{"formula": "amorphous InGaZnO4 with a low mass density of 5.53 g cm⁻³", "case": "H atom (neighbours Ga at 1.65 Å (which has 3 O), Zn at 1.76 Å (3 O); nearest O at 2.78 and 2.80 Å) at an O vacancy holding two H (charge 0; as two H on metals; the missing O was bonded to 1 In and 2 Ga; nearest metals Ga at 1.6 Å, In at 2.2 Å, Ga at 2.5 Å, Zn at 2.9 Å and Ga at 3.6 Å)", "xc": "DFT (r2SCAN)", "remark": "such values missed their lab check, which had only other elements; a learned potential made the glass", "²H quadrupole coupling C_Q (eQV_zz/h) [MHz]": 0.074, "EFG asymmetry parameter η": 0.19}
{"formula": "amorphous In-Ga oxide (In:Ga = 1:1)", "case": "H atom (neighbours Ga at 1.62 Å (which has 3 O), In at 2.01 Å (5 O); nearest O at 2.65 and 2.71 Å) at an O vacancy holding one H (charge +1; as H on metal; the missing O was bonded to 1 In and 2 Ga; nearest metals Ga at 1.7 Å, In at 2.2 Å, Ga at 2.8 Å, In at 3.4 Å and Ga at 3.6 Å)", "xc": "DFT (r2SCAN)", "remark": "such values missed their lab check, which had only other elements; a learned potential made the glass; includes a lasting rearrangement of the glass", "²H quadrupole coupling C_Q (eQV_zz/h) [MHz]": 0.081, "EFG asymmetry parameter η": 0.17}
{"formula": "amorphous InZnO_x (In/Zn = 1/5)", "case": "H atom (neighbours Zn at 1.69 Å (which has 3 O), Zn at 1.86 Å (4 O), Zn at 2.01 Å (2 O); nearest O at 2.72 and 2.90 Å) at an O vacancy holding one H (charge -1; as H on metal; the missing O was bonded to 4 Zn; nearest metals Zn at 1.8 Å, Zn at 1.9 Å, Zn at 2.1 Å, Zn at 2.7 Å and Zn at 3.1 Å)", "xc": "LAK on r²SCAN geometries", "remark": "such values missed their lab check, which had only other elements; a learned potential made the glass; it may ionize in a larger cell; metals trap two of the electrons, and in HSE06 such forms are almost never as stable as charge +1; the sign means little, as η is near 1", "²H quadrupole coupling C_Q (eQV_zz/h) [MHz]": -0.037, "EFG asymmetry parameter η": 0.92}
{"formula": "amorphous In-Ga-Zn-O (In:Ga:Zn = 1:4:1)", "case": "H atom (of a hydroxyl; nearest O at 0.989 and 1.72 Å; its O has Ga at 1.86 Å (which has 4 O), Ga at 1.96 Å (5 O)) at interstitial H (charge -1; as a hydroxyl; nearest metals Ga at 2.4 Å, Ga at 2.4 Å, Ga at 2.4 Å, Ga at 2.5 Å and Ga at 2.8 Å)", "xc": "HSE06 on r²SCAN geometries", "remark": "such values missed their lab check, which had only other elements; a learned potential made the glass; it may ionize in a larger cell; metals trap two of the electrons, and in HSE06 such forms are almost never as stable as charge +1", "²H quadrupole coupling C_Q (eQV_zz/h) [MHz]": 0.214, "EFG asymmetry parameter η": 0.11}